Compound & System & Method & Remark & per-N average adsorption energy relative to gaseous NH$_3$ minus 3/2 gaseous H$_2$, negative if exothermic [eV] \\
\hline
layer of atomic N on the Si-terminated hexagonal MoSi2(10-11) surface & 5.6 N atoms/nm² & BEEF-vdW on rescaled rev-vdW-DF2 geometries & the same calculation in rev-vdW-DF2 missed its lab check on pure metals; the layer reconstructs the surface, and other reconstructions may be lower; metastable, as a structure with another adatom moved lies lower & 0.21 \\